DFT results

- Cu1 In2 (Fm$\bar{3}$m), 20 GPa: PBEsol volume 17.1 Å³/atom